Within GLLB-SC, an isolated sheet of ordered W<sub>0.5</sub>Mo<sub>0.5</sub>Te<sub>2</sub> (biaxially strained in plane by +1.6%) (remark: doubtful: the k-points may have missed a band edge, or a crossing of bands) is found to have a calculated energy gap of 1.27 eV.

Within HSE06@PBE, an isolated sheet of GeBi<sub>2</sub>Te<sub>4</sub> is found to have a calculated minimum direct energy gap of 1.512 eV.